formula; symmetry; system; method; result
Na2Zn2O3; P4_32_12, #96; under biaxial strain of -1% in the (100) plane; PET-OMat-S+D3(BJ) (machine-learned potential); "energy difference ΔE with respect to the unstrained lattice 0.816 meV per atom; average of the two in-plane principal stresses (tension taken as positive) -1.068 GPa"
scandium niobate; Cmmm, #65; under biaxial strain of -1.2% in the (010) plane; MACE-MPA-0 (machine-learned potential); "energy difference ΔE with respect to the unstrained lattice 5.842 meV per atom; average of the two in-plane principal stresses (tension taken as positive) -6.501 GPa"
GeSi3O8; P2/m; +3% biaxial strain in the (001) plane; rigid-ion Morse (force field); "energy difference ΔE with respect to the unstrained lattice 26.98 meV per atom; average of the two in-plane principal stresses (tension taken as positive) 16.11 GPa"
Ca3Hf3Cd2C2; P-4m2, #115; under biaxial strain of +3% in the (001) plane; CHGNet 0.3.0 (machine-learned potential); "energy difference ΔE with respect to the unstrained lattice 14.35 meV per atom; average of the two in-plane principal stresses (tension taken as positive) 3.442 GPa"
NiAs-type nickel(II) sulfide; -; +0.75% uniaxial deformation along [1-100]; PET-OMat-S (machine-learned potential); "energy difference ΔE with respect to the unstrained lattice 0.134 meV per atom; uniaxial normal stress (compression negative) 0.492 GPa"
Ge5Si; Imm2; -3% uniaxial strain along [100]; GFN1-xTB (tight binding); "energy difference ΔE with respect to the unstrained lattice 7.116 meV per atom; uniaxial normal stress (compression negative) -3.206 GPa"
Sn3S5Se; Cm, #8; sheared by +2.25% between the [100] and [010] axes; PET-OMat-S+D3(BJ) (machine-learned potential); "energy difference ΔE with respect to the unstrained lattice 0.620 meV per atom; shearing stress 0.370 GPa"
WZ indium phosphide; -; +2% strain along [0001], no Poisson relaxation; r²SCAN; "energy difference ΔE with respect to the unstrained lattice 4.243 meV per atom; uniaxial normal stress (compression negative) 2.606 GPa"